Relaxed structures from a DFT study of a Ga vacancy near the interface of Si3N4 on the polar faces of Al0.25Ga0.75N

They can include metastable forms and reference structures, such as a clean host or a free molecule. Learned potentials proposed many of the starting structures, and made any amorphous part.

A periodic cell (Al20Ga54H21N146Si50, charge +3), relaxed in HSE06:
291
Lattice="11.4786 0 0 -0.4415 11.4701 0 -0.3003 -0.2072 23.7841" pbc="T T T"
H 7.28 10.313 0.031
N 10.196 1.196 0.48
N 0.035 6.623 0.548
N 9.175 4.397 0.684
N 6.994 1.971 0.833
N 3.834 2.709 0.835
N 0.751 3.512 0.841
N 6.091 5.019 0.77
N 2.124 8.892 0.836
N 10.557 9.669 0.847
N 4.307 11.073 0.773
N 8.309 7.363 0.95
N 5.245 8.034 0.919
N 1.634 0.411 0.971
N 3.102 5.791 0.992
N 7.467 10.414 1.018
Ga 8.751 2.481 1.236
Ga 1.792 7.043 1.347
Ga 10.144 7.845 1.336
Al 9.245 10.968 1.31
Ga 6.532 0.263 1.426
Ga 3.366 0.887 1.423
Al 0.398 1.669 1.353
Ga 5.683 3.183 1.389
Ga 10.951 4.854 1.382
Ga 7.832 5.553 1.432
Al 4.769 6.259 1.446
Al 0.842 10.181 1.407
Ga 2.575 4.075 1.452
Ga 6.982 8.629 1.54
Ga 3.9 9.326 1.48
N 9.221 10.923 3.247
N 0.342 1.731 3.285
N 8.795 2.487 3.274
N 10.961 4.815 3.312
N 0.862 10.06 3.324
N 6.527 0.182 3.391
N 3.494 0.938 3.379
N 5.656 3.301 3.361
N 2.569 4.029 3.409
N 7.824 5.517 3.374
N 4.831 6.313 3.377
N 1.739 7.097 3.366
N 10.099 7.823 3.351
N 3.894 9.309 3.413
N 6.942 8.604 3.469
Ga 1.69 0.434 3.899
Ga 6.993 1.996 3.912
Ga 9.201 4.253 3.938
Al 3.046 5.804 3.885
Ga 0 6.557 3.928
Ga 8.29 7.309 3.925
Ga 10.557 9.669 3.891
Ga 10.093 1.216 3.961
Ga 3.899 2.731 3.978
Ga 0.805 3.486 3.954
Al 6.078 5.029 3.959
Al 5.198 8.065 3.998
Al 2.141 8.841 3.981
Ga 7.455 10.427 3.973
Ga 4.336 11.127 4.026
N 2.996 5.813 5.836
N 1.686 0.44 5.874
N 6.985 1.937 5.905
N 3.887 2.726 5.931
N 0.767 3.508 5.926
N 9.249 4.259 5.911
N 6.1 5.015 5.854
N 8.317 7.326 5.94
N 5.181 8.107 5.889
N 2.166 8.822 5.877
N 10.547 9.625 5.903
N 10.088 1.156 5.958
N -0.023 6.517 5.956
N 7.436 10.435 5.963
N 4.359 11.111 5.989
Ga 10.12 7.828 6.112
Al 6.53 0.201 6.516
Ga 8.753 2.45 6.515
Ga 5.656 3.226 6.512
Ga 2.565 4.024 6.499
Al 10.976 4.748 6.499
Ga 7.861 5.497 6.457
Ga 4.768 6.293 6.48
Al 1.75 7.084 6.454
Ga 6.942 8.636 6.463
Al 3.878 9.352 6.512
Ga 3.433 0.942 6.56
Ga 0.388 1.694 6.553
Ga 0.869 10.129 6.595
Ga 9.227 10.839 6.589
N 6.501 0.217 8.432
N 10.981 4.751 8.411
N 7.812 5.495 8.409
N 1.77 7.088 8.361
N 6.887 8.626 8.424
N 3.917 9.316 8.409
N 3.402 1.013 8.537
N 0.397 1.66 8.545
N 8.757 2.453 8.473
N 5.621 3.255 8.483
N 2.598 3.998 8.481
N 4.842 6.289 8.46
N 0.939 10.197 8.467
N 9.209 10.79 8.694
Ga 9.191 4.267 9.039
Al 6.068 4.972 9.049
Al 5.147 8.073 9.008
Al 1.692 0.374 9.144
Ga 6.961 1.987 9.102
Al 3.888 2.743 9.092
Ga 0.869 3.434 9.146
Ga 3.074 5.779 9.088
Ga 0.241 6.34 9.08
Ga 7.94 7.24 9.07
Ga 2.106 8.906 9.093
Ga 7.27 10.397 9.123
Ga 4.25 11.128 9.051
Ga 10.103 1.23 9.169
N 9.788 9.706 9.381
N 9.934 9.741 10.622
N 9.183 4.338 10.949
N 6.115 4.993 10.942
N -0.023 6.659 10.899
N 8.295 7.355 10.877
N 5.213 8.056 10.892
N 3.887 2.791 10.997
N 2.947 5.852 11.03
N 4.199 11.048 11.01
N 1.635 0.43 11.109
N 10.036 1.344 11.091
N 7.014 1.989 11.073
N 0.806 3.493 11.14
N 2.198 8.815 11.092
N 7.286 10.43 11.058
Ga 10.054 7.87 11.471
Ga 6.359 0.211 11.627
Al 8.746 2.627 11.601
Ga 10.95 4.847 11.559
Ga 7.83 5.597 11.619
Ga 4.771 6.26 11.577
Ga 6.941 8.604 11.582
Al 3.975 9.241 11.598
Ga 3.463 1.034 11.702
Al 0.327 1.709 11.7
Ga 5.647 3.235 11.661
Al 1.685 7.098 11.696
Ga 2.593 4.072 11.809
Ga 8.9 11.182 11.763
Ga 1.391 10.254 12.04
H 3.568 1.107 13.277
H 0.228 1.493 13.265
N 8.929 2.998 13.391
N 10.803 5.254 13.449
N 10.008 7.903 13.368
N 6.98 8.3 13.435
N 6.065 0.077 13.456
N 8.111 5.828 13.493
N 5.032 6.108 13.456
N 1.395 7.206 13.539
N 4.085 8.688 13.549
N 5.568 3.156 13.744
N 2.952 4.313 13.663
N 9.003 0.03 13.78
H -0.009 4.6 13.904
H 4.292 9.618 13.948
N 1.666 9.869 13.878
H 6.54 3.411 13.95
Si 9.161 4.612 13.956
Si 8.418 7.481 13.985
Si -0.215 6.907 14.093
Si 5.507 7.614 14.06
Si 4.55 4.67 14.239
H 0.457 2.678 14.309
H 9.316 11.009 14.317
Si 2.432 8.336 14.351
Si 5.62 1.398 14.521
Si 6.941 11.23 14.504
Si 8.845 1.779 14.585
N 0.553 3.438 14.989
Si 2.176 3.936 15.137
N 7.281 1.422 15.165
Si 0.926 10.64 15.156
N 1.539 0.839 15.386
N 10.696 10.668 15.524
N 9.213 4.346 15.608
N 10.12 1.865 15.748
N 3.382 2.776 15.705
N 8.494 7.925 15.676
N 4.667 0.509 15.795
N -0.395 6.841 15.834
N 5.712 7.674 15.758
N 6.585 10.207 15.784
Si 10.631 3.486 16.032
N 4.7 4.869 15.957
N 2.833 8.053 16.015
Si -0.091 0.827 16.144
Si 3.032 1.221 16.164
H 9.047 5.119 16.24
N 1.945 5.292 16.245
Si 7.052 8.625 16.294
Si 9.807 7.621 16.749
Si 4.399 7.946 16.767
N 1.296 10.03 16.76
Si 5.274 10.892 16.803
Si 4.536 3.38 16.863
H 6.44 2.115 16.964
Si 0.487 5.788 16.998
Si 3.43 5.427 17.069
Si -0.361 10.218 17.161
N 4.251 9.594 17.379
N 11.078 4.247 17.464
Si 2.523 9.175 17.472
N 5.689 2.396 17.596
H 6.814 6.066 17.691
N 2.585 1.392 17.795
N 10.297 8.94 17.792
N -0.143 0.336 17.854
N 9.402 6.454 17.924
N 6.844 0.146 18.038
N 4.06 6.727 17.962
N 7.093 8.793 18.002
N 3.483 4.036 18.064
H 2.048 0.646 18.209
N 0.601 6.782 18.425
H 8.719 2.179 18.612
Si 7.934 6.011 18.647
Si 7.373 10.387 18.74
Si 2.676 2.758 18.812
Si 10.071 3.915 18.911
Si 5.897 1.303 19.026
N 9.668 2.235 18.968
N 8.365 4.452 19.202
Si 10.569 6.538 19.22
N 2.117 8.86 19.192
Si 10.368 0.706 19.279
N 8.982 10.697 19.353
Si 10.107 9.318 19.498
Si 6.507 8.142 19.57
Si 4.277 6.297 19.687
N 4.985 -0.055 19.814
N 1.308 3.049 19.839
Si 1.601 7.282 19.79
N 10.943 5.008 19.929
N 3.836 2.304 19.97
N 5.425 4.922 20.038
N 2.561 5.88 20.125
N 7.5 6.875 20.096
N 4.9 7.944 20.122
N 6.411 2.502 20.235
N 9.892 7.791 20.168
N 6.649 9.767 20.173
Si 7.11 4.078 20.297
N 2.144 0.334 20.357
N -0.022 9.904 20.44
Si 1.723 10.078 20.432
Si 1.133 4.678 20.476
Si 4.904 3.38 20.621
Si 3.777 0.743 20.656
Si 4.788 9.75 20.657
Si 1.133 1.611 20.91
N 10.994 0.946 20.999
H -0.378 10.717 20.957
Si 8.69 7.383 21.323
N 0.69 7.373 21.402
H 0.144 8.233 21.353
N 3.144 9.899 21.523
Si 7.266 10.096 21.774
N 8.378 0.28 22.019
N 7.348 4.337 22.04
N 0.773 4.836 22.192
N 9.542 6.036 22.221
N 8.199 8.744 22.193
H 7.566 0.841 22.295
N 4.072 0.948 22.334
N 4.507 3.651 22.275
N 5.537 10.155 22.261
Si 9.813 1.258 22.368
N 1.67 2.301 22.402
N 10.109 3.037 22.388
H 5.46 6.152 22.412
Si -0.174 6.243 22.486
Si 8.958 4.407 22.687
Si 5.762 4.757 22.791
Si 4.056 10.834 22.802
Si 3.422 2.417 22.894
Si 0.37 3.35 22.895
H 1.894 8.677 23.599
H 10.196 9.433 23.608
H 7.964 7.324 23.722
H 4.981 7.877 23.683

A periodic cell (Al20Ga54H21N146Si50, charge +3), relaxed in HSE06:
291
Lattice="11.4786 0 0 -0.4415 11.4701 0 -0.3003 -0.2072 23.7841" pbc="T T T"
H 7.285 10.312 0.028
N 10.197 1.195 0.479
N 0.036 6.622 0.546
N 9.176 4.396 0.682
N 6.996 1.97 0.831
N 3.835 2.708 0.832
N 0.752 3.511 0.838
N 6.092 5.018 0.768
N 2.126 8.891 0.834
N 10.559 9.668 0.845
N 4.309 11.073 0.77
N 8.31 7.362 0.948
N 5.247 8.033 0.917
N 1.636 0.41 0.969
N 3.103 5.79 0.99
N 7.469 10.413 1.016
Ga 8.753 2.48 1.233
Ga 1.793 7.042 1.345
Ga 10.145 7.844 1.334
Al 9.247 10.967 1.308
Ga 6.534 0.262 1.423
Ga 3.367 0.887 1.421
Al 0.4 1.669 1.351
Ga 5.684 3.182 1.386
Ga 2.576 4.074 1.45
Ga 10.953 4.854 1.38
Ga 7.833 5.552 1.43
Al 4.771 6.258 1.444
Al 0.843 10.18 1.405
Ga 6.983 8.628 1.538
Ga 3.902 9.325 1.478
N 9.222 10.922 3.246
N 0.343 1.731 3.283
N 8.797 2.486 3.272
N 10.963 4.814 3.31
N 10.101 7.822 3.349
N 0.863 10.059 3.322
N 6.529 0.181 3.388
N 3.495 0.937 3.377
N 5.657 3.3 3.359
N 2.57 4.029 3.406
N 7.825 5.516 3.372
N 4.833 6.313 3.375
N 1.74 7.096 3.364
N 3.895 9.308 3.41
N 6.944 8.603 3.466
Ga 1.692 0.433 3.897
Ga 6.995 1.995 3.909
Ga 9.203 4.252 3.936
Al 3.048 5.803 3.882
Ga 0.001 6.556 3.926
Ga 8.291 7.309 3.923
Ga 10.559 9.668 3.889
Ga 10.095 1.215 3.959
Ga 3.901 2.73 3.975
Ga 0.807 3.485 3.952
Al 6.079 5.028 3.957
Al 5.199 8.064 3.996
Al 2.142 8.84 3.979
Ga 7.457 10.426 3.971
Ga 4.337 11.127 4.024
N 2.997 5.812 5.834
N 1.687 0.439 5.871
N 6.987 1.936 5.902
N 3.888 2.726 5.929
N 0.768 3.507 5.924
N 9.251 4.258 5.909
N 6.102 5.015 5.852
N 8.319 7.326 5.938
N 5.182 8.106 5.886
N 2.168 8.821 5.875
N 10.549 9.624 5.901
N 10.089 1.155 5.956
N -0.022 6.516 5.954
N 7.438 10.434 5.961
N 4.361 11.11 5.986
Ga 10.121 7.827 6.11
Al 6.531 0.2 6.513
Ga 8.754 2.449 6.513
Ga 5.658 3.225 6.51
Ga 2.566 4.023 6.497
Al 10.977 4.747 6.497
Ga 7.862 5.496 6.454
Ga 4.769 6.292 6.477
Al 1.751 7.083 6.451
Ga 6.944 8.635 6.461
Al 3.88 9.351 6.509
Ga 3.434 0.942 6.558
Ga 0.39 1.693 6.551
Ga 0.87 10.128 6.593
Ga 9.229 10.838 6.587
N 6.503 0.217 8.429
N 10.982 4.751 8.409
N 7.814 5.494 8.406
N 1.771 7.088 8.358
N 6.889 8.625 8.421
N 3.918 9.315 8.407
N 3.404 1.012 8.535
N 0.399 1.659 8.543
N 8.759 2.452 8.471
N 5.622 3.254 8.48
N 2.6 3.997 8.478
N 4.843 6.289 8.457
N 0.94 10.196 8.465
N 9.211 10.789 8.692
Ga 9.193 4.266 9.036
Al 6.069 4.971 9.047
Al 5.148 8.072 9.006
Ga 4.252 11.127 9.049
Al 1.694 0.374 9.142
Ga 6.963 1.986 9.099
Al 3.889 2.743 9.09
Ga 0.871 3.434 9.144
Ga 3.075 5.779 9.085
Ga 0.243 6.339 9.078
Ga 7.942 7.24 9.067
Ga 2.108 8.906 9.091
Ga 7.271 10.397 9.12
Ga 10.105 1.229 9.166
N 9.789 9.706 9.378
N 9.936 9.741 10.619
N 9.184 4.337 10.947
N 6.117 4.992 10.94
N -0.021 6.658 10.896
N 8.297 7.355 10.875
N 5.215 8.055 10.889
N 3.888 2.79 10.994
N 2.949 5.851 11.028
N 4.2 11.048 11.007
N 1.636 0.43 11.107
N 10.037 1.344 11.088
N 7.016 1.989 11.071
N 0.807 3.493 11.137
N 2.2 8.814 11.09
N 7.287 10.429 11.055
Ga 10.056 7.869 11.469
Ga 6.361 0.21 11.624
Al 8.747 2.627 11.598
Ga 10.951 4.846 11.556
Ga 7.832 5.597 11.616
Ga 4.773 6.259 11.574
Ga 6.943 8.603 11.579
Al 3.977 9.24 11.596
Ga 3.464 1.033 11.699
Al 0.328 1.709 11.698
Ga 5.649 3.234 11.658
Al 1.687 7.098 11.693
Ga 2.595 4.072 11.807
Ga 8.902 11.181 11.761
Ga 1.392 10.254 12.037
H 3.569 1.107 13.274
H 0.228 1.494 13.263
N 8.931 2.998 13.389
N 10.804 5.253 13.446
N 10.01 7.902 13.365
N 6.982 8.299 13.433
N 6.066 0.076 13.454
N 8.113 5.828 13.49
N 5.034 6.108 13.454
N 1.397 7.206 13.537
N 4.086 8.688 13.547
N 5.569 3.156 13.742
N 2.953 4.312 13.66
N 9.004 0.029 13.778
H 6.542 3.411 13.948
H -0.007 4.6 13.902
H 4.293 9.618 13.945
N 1.667 9.869 13.876
Si 9.162 4.612 13.953
Si 8.42 7.481 13.982
Si -0.214 6.907 14.091
Si 5.508 7.614 14.058
Si 4.551 4.67 14.237
H 0.458 2.677 14.307
Si 2.434 8.336 14.348
H 9.317 11.008 14.315
Si 5.622 1.397 14.519
Si 6.942 11.229 14.501
Si 8.846 1.779 14.583
N 0.555 3.437 14.986
Si 2.178 3.936 15.134
N 7.282 1.421 15.164
Si 0.927 10.639 15.154
N 1.54 0.839 15.384
N 10.697 10.668 15.522
N 9.215 4.347 15.605
N 10.121 1.865 15.747
N 3.383 2.775 15.702
N 8.495 7.924 15.674
N 4.668 0.509 15.792
N -0.393 6.84 15.832
N 5.714 7.674 15.756
N 6.586 10.206 15.782
Si 10.633 3.486 16.03
N 4.702 4.869 15.955
N 2.834 8.053 16.013
Si -0.09 0.827 16.142
Si 3.033 1.22 16.161
H 9.05 5.119 16.238
N 1.946 5.291 16.243
Si 7.053 8.625 16.292
Si 9.809 7.62 16.747
Si 4.4 7.946 16.765
N 1.297 10.029 16.758
Si 5.276 10.891 16.801
Si 4.537 3.379 16.86
H 6.441 2.114 16.961
Si 0.489 5.787 16.996
Si 3.432 5.426 17.067
Si -0.36 10.218 17.159
N 4.252 9.593 17.377
N 11.08 4.246 17.462
Si 2.524 9.175 17.47
N 5.691 2.395 17.593
H 6.815 6.065 17.689
N 2.585 1.392 17.792
N 10.298 8.939 17.79
N -0.141 0.335 17.852
N 9.403 6.453 17.921
N 6.845 0.146 18.036
N 4.061 6.726 17.96
N 7.094 8.793 18
N 3.485 4.035 18.061
H 2.043 0.649 18.204
N 0.603 6.781 18.423
H 8.72 2.177 18.613
Si 7.935 6.01 18.644
Si 7.374 10.386 18.738
Si 2.678 2.757 18.81
Si 10.072 3.914 18.909
Si 5.899 1.303 19.024
N 9.669 2.234 18.967
N 8.366 4.451 19.199
Si 10.57 6.537 19.218
N 2.118 8.86 19.19
Si 10.37 0.706 19.277
N 8.983 10.696 19.351
Si 10.109 9.317 19.496
Si 6.508 8.141 19.568
Si 4.279 6.296 19.684
N 4.986 -0.056 19.812
N 1.31 3.049 19.837
Si 1.603 7.281 19.788
N 10.944 5.007 19.927
N 3.838 2.303 19.967
N 5.426 4.921 20.036
N 2.563 5.879 20.123
N 7.502 6.874 20.094
N 4.902 7.943 20.12
N 6.412 2.502 20.232
N 9.893 7.79 20.166
N 6.65 9.766 20.171
Si 7.111 4.078 20.295
N 2.145 0.334 20.354
N -0.021 9.903 20.438
Si 1.724 10.078 20.43
Si 1.134 4.677 20.474
Si 4.905 3.379 20.619
Si 3.778 0.742 20.653
Si 4.79 9.749 20.655
Si 1.135 1.61 20.908
N 10.996 0.946 20.997
H -0.377 10.716 20.955
Si 8.691 7.383 21.321
N 0.692 7.373 21.4
H 0.146 8.232 21.351
N 3.145 9.898 21.521
Si 7.267 10.095 21.772
N 8.379 0.28 22.018
N 7.349 4.337 22.037
N 0.774 4.835 22.189
N 9.543 6.035 22.219
N 8.201 8.743 22.191
H 7.567 0.84 22.294
N 4.073 0.947 22.332
N 4.509 3.65 22.273
N 5.538 10.154 22.258
Si 9.814 1.257 22.366
N 1.671 2.3 22.4
N 10.11 3.036 22.387
H 5.461 6.151 22.41
Si -0.173 6.242 22.484
Si 8.959 4.406 22.685
Si 5.764 4.756 22.789
Si 4.057 10.833 22.799
Si 3.424 2.416 22.892
Si 0.371 3.35 22.893
H 1.895 8.676 23.597
H 10.196 9.432 23.606
H 7.966 7.321 23.72
H 4.983 7.876 23.681

A periodic cell (Al20Ga54H21N146Si50, charge +2, net moment 1 μB), relaxed in HSE06:
291
Lattice="11.4786 0 0 -0.4415 11.4701 0 -0.3003 -0.2072 23.7841" pbc="T T T"
H 7.325 10.294 0.037
N 10.197 1.188 0.486
N 0.036 6.619 0.542
N 9.173 4.394 0.686
N 6.995 1.962 0.828
N 3.833 2.703 0.836
N 0.751 3.509 0.842
N 6.091 5.013 0.773
N 10.56 9.666 0.846
N 4.307 11.067 0.773
N 8.306 7.358 0.94
N 5.248 8.03 0.925
N 2.121 8.887 0.851
N 1.633 0.402 0.978
N 3.099 5.789 0.984
N 7.477 10.405 1.028
Ga 8.751 2.476 1.246
Ga 10.141 7.842 1.338
Al 9.255 10.957 1.337
Ga 6.538 0.253 1.429
Ga 3.364 0.88 1.432
Al 0.4 1.664 1.362
Ga 5.686 3.175 1.395
Ga 10.951 4.855 1.391
Ga 7.833 5.553 1.443
Ga 1.787 7.037 1.365
Al 0.836 10.173 1.431
Ga 2.577 4.074 1.458
Al 4.766 6.254 1.453
Ga 3.9 9.318 1.489
Ga 6.987 8.619 1.557
N 0.343 1.727 3.288
N 8.797 2.476 3.276
N 10.961 4.815 3.315
N 10.1 7.813 3.32
N 0.851 10.049 3.345
N 9.232 10.903 3.27
N 6.531 0.173 3.392
N 3.493 0.93 3.384
N 5.658 3.294 3.362
N 2.57 4.025 3.41
N 7.826 5.516 3.378
N 4.827 6.307 3.379
N 1.73 7.089 3.374
N 3.896 9.301 3.418
N 6.95 8.593 3.477
Ga 1.685 0.423 3.913
Ga 6.994 1.987 3.921
Ga 9.202 4.248 3.944
Al 3.04 5.801 3.9
Ga 10.552 9.618 3.948
Ga 10.098 1.202 3.972
Ga 3.899 2.726 3.985
Ga 0.803 3.486 3.96
Al 6.08 5.026 3.964
Ga -0.025 6.571 3.965
Ga 8.321 7.309 3.958
Al 5.205 8.057 4.008
Al 2.139 8.832 3.993
Ga 7.46 10.415 3.988
Ga 4.338 11.119 4.034
N 2.994 5.809 5.841
N 1.684 0.432 5.882
N 6.984 1.93 5.908
N 3.887 2.72 5.934
N 0.769 3.498 5.926
N 9.248 4.248 5.908
N 6.095 5.008 5.855
N 8.32 7.314 5.933
N 5.185 8.101 5.894
N 2.171 8.815 5.885
N 10.54 9.575 5.95
N 10.092 1.146 5.963
N -0.025 6.504 5.952
N 7.44 10.429 5.973
N 4.361 11.105 5.993
Ga 10.11 7.785 6.429
Al 6.534 0.193 6.523
Ga 8.754 2.443 6.517
Ga 5.656 3.224 6.52
Ga 2.563 4.021 6.506
Al 10.977 4.74 6.506
Ga 7.858 5.493 6.465
Ga 4.765 6.288 6.491
Al 1.739 7.075 6.463
Ga 6.954 8.62 6.476
Al 3.884 9.342 6.521
Ga 3.433 0.936 6.566
Ga 0.391 1.691 6.564
Ga 0.862 10.116 6.605
Ga 9.238 10.825 6.603
N 6.505 0.214 8.436
N 10.982 4.741 8.411
N 7.808 5.494 8.409
N 1.728 7.09 8.365
N 6.935 8.605 8.431
N 3.941 9.303 8.417
N 3.412 1.017 8.541
N 8.754 2.45 8.472
N 5.625 3.264 8.488
N 2.599 3.999 8.48
N 4.82 6.287 8.462
N 0.963 10.207 8.475
N 0.404 1.67 8.552
N 9.219 10.813 8.713
Ga 9.189 4.272 9.02
Al 6.077 4.997 9.046
Ga 0.046 6.489 8.983
Ga 8.181 7.278 8.98
Al 5.193 8.055 9.006
Ga 4.254 11.121 9.05
Al 1.7 0.387 9.146
Ga 6.96 1.988 9.099
Al 3.89 2.754 9.092
Ga 0.859 3.471 9.139
Ga 3.026 5.796 9.082
Ga 2.115 8.893 9.083
Ga 7.279 10.386 9.118
Ga 10.107 1.248 9.169
N 9.828 9.755 9.404
N 9.951 9.778 10.651
N 9.184 4.343 10.938
N 6.117 5 10.942
N -0.031 6.679 10.877
N 8.315 7.37 10.855
N 5.219 8.056 10.891
N 3.888 2.797 10.998
N 2.946 5.858 11.03
N 4.197 11.051 11.011
N 1.639 0.442 11.114
N 10.037 1.358 11.092
N 7.015 1.992 11.073
N 0.806 3.505 11.139
N 2.202 8.818 11.088
N 7.285 10.433 11.056
Ga 10.954 4.875 11.52
Ga 10.061 7.883 11.473
Ga 6.361 0.21 11.619
Al 8.747 2.639 11.591
Ga 5.652 3.245 11.649
Ga 7.84 5.62 11.583
Ga 4.77 6.262 11.565
Ga 6.957 8.592 11.553
Al 3.979 9.239 11.584
Ga 3.467 1.04 11.7
Al 0.328 1.725 11.694
Al 1.67 7.1 11.667
Ga 2.59 4.083 11.799
Ga 8.9 11.19 11.755
Ga 1.392 10.256 12.025
H 3.588 1.119 13.279
H 0.228 1.507 13.262
N 8.925 3.002 13.386
N 10.802 5.261 13.43
N 10.01 7.915 13.376
N 6.982 8.306 13.424
N 6.064 0.08 13.452
N 8.112 5.837 13.473
N 5.029 6.113 13.452
N 1.393 7.209 13.526
N 4.084 8.692 13.543
N 5.567 3.161 13.743
N 2.952 4.313 13.659
N 8.999 0.039 13.779
H 6.539 3.416 13.948
H -0.006 4.608 13.874
Si 9.161 4.621 13.934
H 4.29 9.624 13.936
N 1.662 9.873 13.872
Si 8.417 7.485 13.973
Si 5.509 7.62 14.045
Si -0.217 6.911 14.082
Si 4.549 4.675 14.232
H 0.453 2.686 14.296
Si 2.43 8.338 14.335
H 9.311 11.015 14.312
Si 5.616 1.402 14.509
Si 6.938 11.234 14.498
Si 8.839 1.784 14.577
N 0.552 3.439 14.983
Si 2.175 3.938 15.129
Si 0.922 10.641 15.149
N 7.275 1.426 15.164
N 1.535 0.84 15.386
N 10.692 10.672 15.522
N 9.214 4.358 15.59
N 10.114 1.87 15.746
N 3.376 2.777 15.704
N 5.71 7.678 15.749
N 8.49 7.923 15.672
N 4.663 0.511 15.79
N -0.394 6.841 15.829
N 6.584 10.21 15.781
Si 10.627 3.493 16.018
N 4.698 4.869 15.954
N 2.829 8.055 16.006
Si -0.096 0.832 16.139
Si 3.029 1.221 16.159
H 9.051 5.132 16.221
N 1.942 5.291 16.243
Si 7.049 8.626 16.286
Si 9.805 7.621 16.741
Si 4.395 7.947 16.756
N 1.291 10.031 16.757
Si 5.271 10.893 16.795
Si 4.533 3.38 16.857
H 6.432 2.11 16.956
Si 0.484 5.789 16.991
Si 3.428 5.426 17.064
Si -0.365 10.221 17.156
N 4.247 9.594 17.373
N 11.072 4.248 17.456
Si 2.519 9.173 17.463
N 5.686 2.396 17.592
H 6.812 6.067 17.686
N 2.584 1.391 17.793
N 10.294 8.941 17.786
N -0.147 0.339 17.851
N 9.399 6.456 17.919
N 6.84 0.147 18.035
N 4.057 6.728 17.956
N 7.089 8.794 17.997
N 3.482 4.036 18.062
H 2.042 0.648 18.204
N 0.598 6.781 18.421
H 8.715 2.177 18.615
Si 7.932 6.012 18.641
Si 7.369 10.387 18.735
Si 2.675 2.757 18.81
Si 10.067 3.914 18.903
Si 5.894 1.305 19.022
N 9.664 2.235 18.969
N 8.361 4.452 19.196
Si 10.566 6.537 19.216
N 2.114 8.859 19.186
Si 10.366 0.707 19.279
N 8.978 10.697 19.35
Si 10.104 9.317 19.492
Si 6.505 8.143 19.566
Si 4.274 6.297 19.68
N 4.981 -0.053 19.811
N 1.305 3.047 19.836
Si 1.598 7.281 19.786
N 10.94 5.006 19.923
N 3.833 2.304 19.971
N 5.421 4.922 20.035
N 2.559 5.879 20.121
N 7.498 6.875 20.091
N 4.898 7.944 20.118
N 6.408 2.504 20.23
N 9.889 7.79 20.163
N 6.645 9.768 20.169
Si 7.108 4.08 20.296
N 2.141 0.334 20.355
N -0.024 9.903 20.433
Si 1.72 10.077 20.427
Si 1.127 4.675 20.474
Si 4.901 3.38 20.621
Si 3.774 0.743 20.656
Si 4.785 9.751 20.654
Si 1.13 1.609 20.91
N 10.992 0.944 20.999
H -0.381 10.715 20.952
Si 8.689 7.381 21.32
N 0.688 7.369 21.398
H 0.141 8.228 21.35
N 3.141 9.898 21.518
Si 7.261 10.096 21.772
N 8.375 0.279 22.023
N 7.347 4.335 22.038
N 0.769 4.831 22.187
N 9.541 6.033 22.215
N 8.195 8.744 22.183
H 7.567 0.833 22.323
N 4.07 0.944 22.334
N 4.507 3.647 22.275
N 5.533 10.153 22.256
Si 9.812 1.253 22.378
N 1.669 2.298 22.401
N 10.108 3.032 22.391
H 5.458 6.144 22.413
Si -0.174 6.24 22.491
Si 8.956 4.404 22.692
Si 5.762 4.751 22.799
Si 4.053 10.83 22.804
Si 3.422 2.412 22.898
Si 0.368 3.348 22.899
H 1.884 8.674 23.614
H 10.205 9.443 23.608
H 7.952 7.314 23.713
H 4.987 7.874 23.69
